Q: What does MS0 give for AlSr2O4 [I4/mmm]?
A: The D(E) averaged from about 0.2 eV below to about 0.2 eV above EF is 0.980 states/eV per atom.

Task: estimate the optPBE-vdW result for Pt replacing Cu (PtCu) (6-fold site) in Cu7LaO12 [Im-3] (sublattice concentration 1/14).
Answer: D(E) averaged from about 0.4 eV below to about 0.4 eV above EF 0.492 states/eV per atom

Task: estimate the r²SCAN result for BiIn2SbS4 [P2/m].
Answer: average volume per atom 25.3 Å³ per atom

Task: estimate the HSE06 result for the BiMnS2Br(100) surface [C2/m] (18.7 Å thick layer) (remark: not the ground state).
Answer: ⟨dNN⟩ 2.568 Å, distance between the top and bottom atomic planes of the slab 17.54 Å and shortest nearest-neighbor distance 2.468 Å

Task: estimate the r²SCAN result for Al replacing Pt (AlPt) (next to 11 Pt and 1 Rh) in Pt8Rh [I4/mmm] (sublattice concentration 1/24).
Answer: D(E) averaged from about 0.4 eV below to about 0.4 eV above EF 1.324 states/eV per atom

Q: What does OFR2 give for Au replacing Pd (AuPd) in Al4Ga2PdLa [P4/mmm] (sublattice concentration 1/4) (remark: doubtful: it includes the strain energy of another functional's geometry)?
A: The substitution energy E_sub is 0.90 eV.

Q: What does HISS give for a sheet of VTe2H [R3m] (1 ML)?
A: The ionization potential is 5.40 eV.

Task: estimate the r²SCAN result for the neutral Zr vacancy (VZr) in Al2InZr [I-4m2] (36-atom host supercell, chemical potentials taken from the elemental phases).
Answer: energy of formation 2.94 eV